First-principles data

AM05 gives La5ScO9 (P3m1) a cell volume per atom of 15.3 Å³ per atom.